* product complex of the gas-phase ligand exchange Mo(N(CH3)2)4 + BH3 → MoH(N(CH3)2)3 + BH2N(CH3)2, singlet: PBE0-D3(BJ)//ωB97X-D3(BJ) (ωB97X-V for some structures) (remark: not checked against measurements) enthalpy at 298 K relative to the separated reactants -154.7 kJ/mol
* entrance-channel complex of the protolysis TiCl4(g) + CH3CH(CH3)OH(g) → Ti(CH3CH(CH3)O)Cl3(g) + HCl(g), singlet: PBE0-D3(BJ)//ωB97X-D3(BJ) (remark: not checked against measurements) enthalpy at 298 K relative to the separated reactants -51.9 kJ/mol
* reactant complex of the gas-phase reaction Ru(chd)(CO)2 + Si(OH)3(Si(OH)3) → Ru(Si(OH)3)2(chd)(CO)2, singlet; second reactant: a molecular model of an oxygen vacancy, which is an Si-Si bond; surface modeled: silica; chd: 1,3-cyclohexadiene: PBE0-D3(BJ)//ωB97X-D3(BJ) (remark: not checked against measurements) enthalpy at 298 K relative to the separated reactants -70.1 kJ/mol
* reactant complex of the gas-phase abstraction Ni(EtCp)2 + H → Ni(cyclo[C(CH2CH2)CHCHCHCH])(EtCp) + H2, doublet: r²SCAN-D4//ωB97X-D3(BJ) (remark: not checked against measurements) enthalpy at 298 K relative to the separated reactants -123.8 kJ/mol
* reactant complex of the gas-phase abstraction Ti(N(CH3)2)4 + OH → Ti(CH3NCH2)(N(CH3)2)3 + H2O, doublet: PBE0-D3(BJ)//ωB97X-D3(BJ) (remark: not checked against measurements) enthalpy at 298 K relative to the separated reactants -199.2 kJ/mol
* reactant complex of the gas-phase oxidative addition Ir(MeCp) + NH3 → IrH(MeCp)(NH2), triplet: PBE0-D3(BJ)//ωB97X-D3(BJ) (remark: not checked against measurements; strong spin-orbit coupling is left out) enthalpy at 298 K relative to the separated reactants -156.9 kJ/mol
* intermediate in the gas-phase oxidative addition of H2 to PtCl2(CO) to give PtH2Cl2(CO), singlet, with both the old and the new bonds: ωB97M-V//ωB97X-D3(BJ) (remark: not checked against measurements) enthalpy at 298 K relative to the separated reactants -67.1 kJ/mol
* intermediate local minimum on the PES of the gas-phase insertion AlH(CH3)2 + SiF2 → Al(SiHF2)(CH3)2, singlet, with both the old and the new bonds, off the path: PBE0-D3(BJ)//ωB97X-D3(BJ) (remark: not checked against measurements) enthalpy at 298 K relative to the separated reactants -103.9 kJ/mol
* product complex of the gas-phase reaction CoCp2 + SiH(NH2)3 → CoHCp + Si(NH2)3(cyclo[CHCHCHCHCH]), doublet; second reactant: a molecular model of a hydride on nitride; surface modeled: silicon nitride: r²SCAN-D4//ωB97X-D3(BJ) (remark: not checked against measurements) enthalpy at 298 K relative to the separated reactants 61.8 kJ/mol
* the reactant complex of the gas-phase reaction MoCl5 + Si(OH)(OSiH3)3 → Mo(OH)Cl4 + SiCl(OSiH3)3, doublet; second reactant: a molecular model of a lone silanol; surface modeled: silica: ωB97M-V//ωB97X-D3(BJ) (remark: not checked against measurements) enthalpy at 298 K relative to the separated reactants -72.0 kJ/mol
* complex of MoO2(CH3)F with Al(CH3)2F formed when MoO2F2 and Al(CH3)3 exchange ligands in the gas phase, singlet: r²SCAN-D4//ωB97X-D3(BJ) (remark: not checked against measurements) enthalpy at 298 K relative to the separated reactants -187.5 kJ/mol
* pre-reactive complex for the protonolysis reaction InF3 + CH3OH → In(CH3O)F2 + HF in the gas phase, singlet: PW6B95-D3(BJ)//ωB97X-D3(BJ) (remark: not checked against measurements) enthalpy at 298 K relative to the separated reactants -102.1 kJ/mol